Computed values

[LDA] Y3Sc2InN6 (P3m1, no. 156) (remark: doubtful: it includes the strain energy of another functional's geometry): E_form = -1.8 eV/atom
[PBE] GeBi2Te4, sheet (remark: doubtful): electron affinity χ = 4.7 eV
[PBE] CaWO4 (I41/a), -3% biaxial strain in the (001) plane, other dimensions held: average distance from each atom to its closest neighbor = 1.894 Å, shortest O–neighbor distance in the first coordination shell = 1.793 Å, maximum first-shell bond length around oxygen = 1.793 Å
[PET-OMat-S (machine-learned potential)] 2H-silver gallate (P6_3/mmc, no. 194): relative total energy (I-42d phase taken as zero) = -74.60 meV per atom
[PBE+D3(BJ)] MgZnSSe (P4/mmm) (remark: doubtful): DOS within ~0.2 eV of E_F = 0.085 states/eV per atom
[PBEsol] γ-phosphorus(V) nitride (Imm2, no. 44), P = 2 GPa: lowest optical phonon frequency at Γ (imaginary shown as negative) = 260.1 1/cm, average high-frequency dielectric constant = 5.376, polarization-averaged long-wavelength refractive index = 2.319
[PBE+U] LiMnSn2F11 (C2/m, no. 12): magnetic moment = 0.3 Bohr magnetons per atom
[PBE] CaCdPb (P-62m, no. 189): cell volume per atom = 29 Å^3/atom
[r2SCAN] AgSbCrO4 (Imma, no. 74): theoretical lowest unoccupied minus highest occupied band energy on the Brillouin-zone sampling grid (can exceed the band gap, 0 if smaller than 0.1 eV) = 0.14 eV
[LDA] alpha-tin(II) sulfide (Pnma, no. 62), +1.2% equibiaxial strain in (100) (remark: without LO-TO splitting): ω_max(Γ) = 280 1/cm
[PBE] ordered Hf0.5Ti0.5O2 (P-4m2, no. 115): ρ = 7.515 g/cc, average distance from each atom to its closest neighbor = 1.985 Å, a-axis length = 3.501 Å, length of lattice vector c = 5.234 Å, average distance from the O site to its 2 nearest neighbors = 1.985 Å; vs experiment: Hf0.5Ti0.5O2 (Pbcn): density = 7.21 g/cm³
[HSE06@PBE] gallium orthoniobate (C2/m, no. 12): theoretical band gap E_g = 5.6 eV